Computed values

C on Si's site in β-Si3N4 (P63/m) (charge -1, spin 1/2, about C1 symmetry, nucleus: N with 1 C at 1.44 Å and 2 Si at 1.75 to 1.76 Å, 1.44 Å from the atom with the most spin) was studied in hybrid DFT (HSE06) (remark: this charge is never the stable one), where its a_iso(¹⁴N) equals -4.20 MHz, its dipolar hyperfine coupling T of ¹⁴N (A∥ = A_iso + 2T) equals 2.77 MHz, its ¹⁴N nuclear quadrupole coupling constant equals -3.49 MHz, its EFG asymmetry parameter η equals 0.85, its spin-up minus spin-down electron count in the atom's Voronoi cell equals 0.053 electrons and its s-orbital spin population in the atom's PAW sphere equals -0.001 electrons.